Relaxed structures from a DFT study of these cases:
- solid C6H18AsCl2NSi2 (SMILES C[Si](C)(C)N([As](Cl)Cl)[Si](C)(C)C); molecular crystal
- gaseous C6H18AsCl2NSi2 (SMILES C[Si](C)(C)N([As](Cl)Cl)[Si](C)(C)C)

They can include metastable forms, forms that only their symmetry keeps from distorting, and reference structures, such as a clean host or a free molecule. Many lattices were held, and may come from another functional.

The crystal (C6H18AsCl2NSi2), relaxed in rev-vdW-DF2 with the lattice free:
{"group": "P-1", "cell": {"a": 7.978, "b": 8.609, "c": 11.198, "alpha": 91.77, "beta": 94.2, "gamma": 116.62}, "sites": [["As", "2i", 0.3777, 0.9804, 0.1677], ["C", "2i", 0.0654, 0.6156, 0.1742], ["C", "2i", 0.1495, 0.0687, 0.8686], ["C", "2i", 0.1717, 0.8853, 0.6313], ["C", "2i", 0.2521, 0.2616, 0.6404], ["C", "2i", 0.2791, 0.5669, 0.3942], ["C", "2i", 0.3367, 0.465, 0.1363], ["Cl", "2i", 0.371, 0.7937, 0.8977], ["Cl", "2i", 0.3727, 0.1268, 0.3415], ["H", "2i", 0.0004, 0.0339, 0.8417], ["H", "2i", 0.0203, 0.8472, 0.6107], ["H", "2i", 0.0233, 0.701, 0.2261], ["H", "2i", 0.0424, 0.5191, 0.8169], ["H", "2i", 0.0569, 0.641, 0.0785], ["H", "2i", 0.0998, 0.2153, 0.6159], ["H", "2i", 0.1345, 0.4683, 0.4053], ["H", "2i", 0.1526, 0.966, 0.9234], ["H", "2i", 0.1858, 0.7764, 0.6717], ["H", "2i", 0.2105, 0.1918, 0.9256], ["H", "2i", 0.2199, 0.3333, 0.1414], ["H", "2i", 0.2372, 0.9074, 0.5461], ["H", "2i", 0.3073, 0.3918, 0.6873], ["H", "2i", 0.3113, 0.6818, 0.4551], ["H", "2i", 0.3178, 0.2746, 0.5559], ["H", "2i", 0.3389, 0.4984, 0.042], ["H", "2i", 0.3751, 0.5123, 0.4233], ["H", "2i", 0.4684, 0.4579, 0.1635], ["N", "2i", 0.4788, 0.8411, 0.2245], ["Si", "2i", 0.2774, 0.0918, 0.7309], ["Si", "2i", 0.2968, 0.6238, 0.2338]]}

A free molecule (1 As, 6 C, 2 Cl, 18 H, 1 N and 2 Si atoms), relaxed in rev-vdW-DF2:
30
pbc="F F F"
H -0.897 -2.511 -0.888
H -2.322 -2.042 -1.845
H -2.431 -2.128 -0.068
H 0.074 1.453 -2.288
H -0.784 0.19 -3.194
H 0.729 -0.205 -2.359
H -3.513 0.926 -0.125
H -3.292 0.825 -1.889
H -2.503 2.128 -0.964
H 1.821 0.942 3.106
H 1.483 -0.807 3.193
H 3.048 -0.225 2.591
H 1.385 -2.493 0.604
H 2.96 -1.815 0.124
H 1.594 -1.772 -1.009
H 2.169 1.402 -1.151
H 3.393 1.318 0.135
H 1.967 2.367 0.33
Cl -1.895 2.738 1.935
Cl -3.045 -0.437 2.281
N -0.359 0.22 0.707
As -1.094 0.671 2.333
C -1.777 -1.849 -0.907
C -0.195 0.386 -2.282
C -2.788 1.066 -0.937
C 1.964 -0.02 2.591
C 1.87 -1.673 0.051
C 2.311 1.396 -0.062
Si -1.283 -0.041 -0.806
Si 1.407 -0.01 0.791
